{"compound": "a-InGaZnO4 (cooling rate 3 K/ps)", "system": "Ga atom (bonded to 4 O; 2.66 Å from the defect) at interstitial H (charge -1; as H on metal; nearest metals Zn at 1.7 Å, Zn at 1.9 Å, In at 2.2 Å, Ga at 2.7 Å and Ga at 3.1 Å)", "method": "r2SCAN", "remark": "not checked against measurements; a learned potential made the glass; usually not the lowest form at this charge; includes a lasting rearrangement of the glass; without the cell's charged background, about 0.2 eV higher per unit of positive charge; with the core hole its sign may differ", "Ga 1s binding energy shift in the initial-state approximation, relative to the Ga mean in the pristine film [eV]": 0.21, "Ga 1s binding energy shift in the initial-state approximation, relative to the same atom without the defect [eV]": -0.01}